Calculated properties

| Formula | Symmetry | System | Functional | Remark | Result |
|---|---|---|---|---|---|
| cyclo[C(CH₂CH₃)(SiI₂)CHCHCHCH]* → EtCp* + SiI₂* on Co/Si-terminated CoSi₂(110) | - | - | r2SCAN+rVV10//rev-vdW-DF2 | not checked against measurements; an adsorbate has partly split | reaction energy for separately adsorbed reactants and products 0.09 eV |
| aqueous complexation of [B(C₂H₃O₂)(OH)₂] by C₂H₄O₂ to produce [B(C₂H₃O₂)₂(OH)(H₂O)] | - | ligand, in any protonation state: acetate | PBE0-D3(BJ)/SMD//B3LYP-D4 with no outer waters | not checked against measurements, and ωB97M-V/SMD's mean absolute error on binding constants is 9.3 log units | log10 equilibrium constant (25 °C) -7.1 |
| isolated slab with 6 metal-atom layers built from bulk ferroelectric Pca21 ZrO₂ in the (010) orientation | - | polar axis c, 2×1 cell, bare, doped with 2 Al for Zr and 1 O vacancy per 54 Å² cell, dopants in the second cation layer | r2SCAN+rVV10 | not checked against measurements | mean bond-vector displacement upon doping in cation plane 1 from the face nearest the dopants 0.34 Å; mean bond-vector displacement upon doping in cation plane 2 from the face nearest the dopants 0.49 Å; mean bond-vector displacement upon doping in cation plane 3 from the face nearest the dopants 0.14 Å; mean bond-vector displacement upon doping in cation plane 4 from the face nearest the dopants 0.04 Å; mean bond-vector displacement upon doping in cation plane 5 from the face nearest the dopants 0.01 Å; mean bond-vector displacement upon doping in cation plane 6 from the face nearest the dopants 0.01 Å |
| orthorhombic MoN | Pnma, no. 62 | Mo-site Sc | RPBE on r2SCAN geometries | not checked against measurements; the perfect host can distort, which makes this less sure | Sc impurity formation energy, referenced to bulk Sc and bulk Mo -2.38 eV |
| tetragonal Ta₄N₅ | I4/m, no. 87 | rhodium impurity atoms dissolved, rich limits set by the pure elements or spontaneous vacancies, ignoring other compounds | r2SCAN | not checked against measurements | Q_int (equilibrium, Ta-rich, from the most stable site) 6.30 eV; Q_int (equilibrium, N-rich, from the most stable site) 4.98 eV |
| a-InGaZnO (In:Ga:Zn = 2:1:2) | - | random atom, defect-free | r2SCAN ΔSCF | not checked against measurements; a learned potential made the glass | average Zn 2p chemical shift from the mean zinc binding energy in the defect-free film (14 sites) 0.01 eV; shift in Zn 2p core-electron binding energy (ΔCEBE) from the Zn average of the film without defects, minimum of 14 sites -0.34 eV; highest of 14 site-resolved zinc 2p binding-energy shifts, with the zinc mean in the defect-free film taken as zero 0.40 eV; 1σ spread of the Zn 2p core-level binding-energy shift over 14 sites 0.21 eV; average Zn 2p chemical shift for zinc bonded to 4 O (9 sites, relative to the mean zinc binding energy in the defect-free film) 0.05 eV; average Zn 2p chemical shift for zinc bonded to 5 O (5 sites, relative to the mean zinc binding energy in the defect-free film) -0.06 eV |
| hafnon (HfSiO₄) | - | Si antisite on the Hf site complexed with Hf-site Y, charge 0, spin 1/2, about Cs symmetry, nucleus: O with 1 Si at 1.70 Å and 1 Y at 2.50 Å, with the most spin | DD-PBE0 on HSE06 geometries | a lower, rearranged state exists | ¹⁷O isotropic hyperfine coupling constant -45.8 MHz; A_dip(¹⁷O) (A∥ = A_iso + 2A_dip) -131 MHz; quadrupolar coupling constant χ of oxygen-17 -14.9 MHz; Voronoi spin population of the atom 0.887 electrons |
| C | Fd-3m | Cr on C's site, in its lowest form at each charge | r2SCAN | - | relaxation volume of the defect with charge 0 10.0 Å^3; dE_f/dε for biaxial strain in the (001) plane, tension positive, q = 0 -503 meV/%; ∂E_form/∂ε for [110] uniaxial loading with free lateral relaxation, tensile strain positive, charge 0 -248 meV/% |
| SrF₂ (bulk) | Fm-3m | etch reaction SrF2(s) + CO(g) → SrF2(CO)(g) | rev-vdW-DF2//r2SCAN+rVV10 | only r2SCAN+rVV10 has a lab check's verdict | overall reaction energy, normalised to the number of atoms removed 3.89 eV |
| Janus monolayer Sn₂STe of SnS type with Sn–S in the top sublayer and Sn–Te in the bottom sublayer | - | relaxed from a polar start | PBEsol with spin-orbit coupling | not checked against measurements | VBM vs. top-side vacuum level at fractional position 0.78 along Γ–X, counted from Γ -4.060 eV; conduction band minimum relative to the vacuum above (at 0.16 of the way from X to S) -3.483 eV |
| TiSi2 | Fddd | interstitial S, another low site, S takes a site of Si and pushes that atom out, S next to 5 Ti and 6 Si, host Si displaced off the lattice sites, 0.04 Å from the nearest ideal Si site | PBEsol on rescaled r2SCAN geometries | not checked against measurements; the lowest interstitial has a host atom off its site, which may take a high barrier to reach | ΔE without ZPE vs. the lowest-energy r2SCAN site (S next to 5 Ti and 4 Si, host Si off-lattice) 0.05 eV |
| Mg3CdTe4 | P-43m | P on Cd's site, an ordered alloy | DD-RSH-CAM | a charge may not be stable | zero-phonon line for hole capture in charge state 0 1.80 eV; E_rel (h⁺ capture at q = 0) 0.90 eV; mean phonon energy E_ph for capture of a hole by the 0 charge state 24 meV; lower bound on the Huang–Rhys factor S for hole capture in charge state 0 37.8; classical barrier height E_b for nonradiative h⁺ capture at q = 0 0.22 eV; peak emission energy E_em for hole capture at charge 0 (if radiative) 0.90 eV |
| monoclinic HfO₂ | P2₁/c, no. 14 | Hf-site Y complexed with an interstitial H atom, charge +1, spin 1/2, about C1 symmetry, nucleus: Hf with 7 O at 2.06 to 2.19 Å, 2.17 Å from the atom with the most spin | r2SCAN on HSE06 geometries | - | Voronoi spin population of the atom -0.015 electrons |
| W grain-boundary diffusion in bcc Mo, Σ9 (114)/[1-10] symmetric tilt boundary | - | - | PBEsol | the same calculation in r2SCAN missed its lab check | Q along [1-10] (formation + migration) 2.58 eV; Q along [22-1] (formation + migration) 2.66 eV; activation energy in the easiest direction minus the bulk value -1.89 eV; activation energy in the easiest direction minus the bulk value, plus the segregation energy -1.90 eV |
| bare wurtzite ZnO(10-10) | - | ordered monolayer of the thiol C7H8S (R-SH → RS* + H*, R = benzyl, H* on a surface anion) | rev-vdW-DF2 | this kind of calculation missed its lab check | surface coverage that minimizes the energy per molecule (out of 2.39, 2.98 and 3.98) 2.39 molecules/nm² |
| adsorbate-free Ru (0001) facet | - | C atom (bonded to 3 H and C; one of 4 alike) of intact adsorbed Hf(OEt)4, coverage 0.63 per nm² | r2SCAN on r2SCAN+rVV10 geometries | - | ground-state Bader charge of C -0.02 e; final-state Bader charge of C, including the core-hole charge -1.09 e; Bader electron gain ΔN of the adsorbate in response to core ionization (overestimates the transferred charge) 0.43; initial-state ΔBE(C 1s) range across like atoms (max − min) 0.63 eV |
| α-Al₂O₃ | R-3c, no. 167 | Al-site Hf complexed with Al-site Zr, charge +1, spin 1/2, about C3 symmetry, nucleus: O with 2 Al at 1.86 to 1.87 Å, 1 Hf at 2.13 Å and 1 Zr at 2.18 Å, 2.18 Å from the atom with the most spin, mean of 3 alike | HSE06 | - | ¹⁷O principal hyperfine coupling constant (smallest in magnitude) -3.00 MHz; ¹⁷O A-tensor eigenvalue of intermediate magnitude -3.49 MHz; ¹⁷O principal hyperfine coupling constant (largest in magnitude) -18.8 MHz; core correction A_1c to the ¹⁷O Fermi-contact hyperfine coupling 2.89 MHz |
| the aqueous cleavage of the Si-N bond of Si(NHSiH3)2(NH2)-NHSiH3 (a cluster model of silicon nitride) by water (helped by H3PO4) | - | 3 further explicit waters, etchant at 1 mol/L, associative path | LC-ωPBE-D3(BJ)/SMD//B3LYP-D4 | this method missed its lab check; the change with temperature is unreliable; another of the molecules may react from a side branch more easily; ωB97M-V's Si-N barriers are far below those from measured etch rates | log10(k_Eyring/s⁻¹) per bond at 80 °C with 1 mol/L etchant 6.5 |
| Pca2_1 Hf₀.₅Zr₀.₅O₂:(La,Gd) with 6.25% La and 6.25% Gd on the cation sublattice and 3.12% charge-compensating V_O on the O sublattice | - | stress-free, one quasi-random Hf14Zr14La2Gd2O62 cell, uniform polarization reversal with oxygen crossing the cation planes, through Pbcm | HSE06 on r2SCAN+rVV10 geometries | not checked against measurements | energy barrier for polarization reversal 183.5 meV per formula unit |
| oxidative attack by aqueous H₂O₂ on the Ge–H bond of the Ge model cluster GeH(GeH₃)(OH)-H | - | 3 further explicit waters, etchant at 1 mol/L, multistep oxidation | ωB97M-V/C-PCM//B3LYP-D4 | this method missed its lab check | relative Gibbs energy of the pre-reactive complex (25 °C, separated reactants as zero) 26.2 kJ mol⁻¹; G_rel of the 1st TS (Ge–O formation with 2-fold H transfer, 25 °C, separated reactants as reference) 99.5 kJ mol⁻¹; ΔG(separated reactants → intermediate adduct) at 25 °C 97.7 kJ mol⁻¹; G(TS2) − G(separated reactants) at 25 °C (TS2: H–O formation, Ge–H and O–O cleavage) 160.7 kJ mol⁻¹; Gibbs free energy change from the separated reactants to the product complex at 25 °C -363.4 kJ mol⁻¹ |
| regular C-C bond with an added N atom near the SiO₂/polar-face 4H-SiC interface (model 4) | - | 1.1 Å into the 4H-SiC from interface 1, the Si face, (0001), of 4H-SiC against SiO2 | HSE06 | one site in one model; the defect moves or rebonds away from this site; the passivant doesn't stay bonded at the defect; includes a wider rearrangement of the stack; not checked against measurements | N binding energy at fixed charge state q = +1 (free-atom reference, positive = bound) 5.99 eV; nitrogen binding energy referenced to the isolated atom (ε_F = E_VBM of 4H-SiC, positive if favorable) 4.91 eV |
| the gas-phase dissociative electron attachment e⁻ + GeH(OMe)3 → GeH(OMe)2⁻ + OCH3 | - | - | CCSD(T)//ωB97X-D3(BJ) | not checked against measurements | 0 K thermochemical threshold energy 1.93 eV |
| unsupported 8-cation-layer Hf₀.₅Zr₀.₅O₂ (112) slab cleaved from the tetragonal P42/nmc phase | - | indexed on a 3.6 × 3.6 × 5.2 Å cell, Hf and Zr in alternate planes, with 2 × (O replaced by 2 F) on each face per 37 Å² cell | r2SCAN+rVV10 | not checked against measurements; it may have no barrier to the lower form; only metastable | surface formation energy (mean of both faces, relative to the crystal and free HF and H2O at 0 K) -0.47 J m⁻²; total energy referenced to the monoclinic (P21/c) bulk crystal and isolated HF and H₂O at T = 0 K -40.3 meV per cation; energy relative to the most stable structure found for this film 20 meV per cation; absolute difference in E_vac between the top and bottom surfaces 0.01 eV |
| a-In-Ga-O (cation ratio In:Ga = 1:2) | - | O atom (bonded to 2 In and 1 Ga; 2.78 Å from the defect) at an O vacancy with one H 2.7 Å away (charge -1; as H on metal; the missing O was bonded to 1 In and 2 Ga; the metals nearest to the vacant site are Ga at 0.8 Å, In at 2.3 Å, Ga at 2.8 Å, Ga at 3.2 Å and Ga at 3.5 Å) | r2SCAN | not checked against measurements; a learned potential made the glass; metals trap two of the electrons, and in HSE06 such forms are almost never as stable as charge +1; without the cell's charged background, about 0.2 eV higher per unit of positive charge; with the core hole its sign may differ | initial-state chemical shift of the O 1s binding energy from its mean in the defect-free film -0.35 eV; change in the atom's initial-state O 1s binding energy on introducing the defect 0.27 eV |